Calculated properties

PtSe2 in P-3m1 by r2SCAN+rVV10 => calculated layer band gap 1.57 eV, calculated layer least direct gap 1.80 eV, calculated layer band gap with spin-orbit coupling 1.39 eV